Calculations on the (10-11) surface of CuGaTe2 (space group R3m) (ending in half a plane of Te over Cu) with r2SCAN+rVV10 yield an E$_{vac}$ − E$_{F}$ of 5.23 eV.
Calculations on a tungsten-site vacancy neighboring nitrogen incorporated on the sulfur sublattice in 2H-tungsten disulfide (space group #194) with hybrid DFT (HSE06) (remark: N_S–v_W(-3) may not be converged) yield a μ$_{spin}$(q = -3) of 0 Bohr magnetons.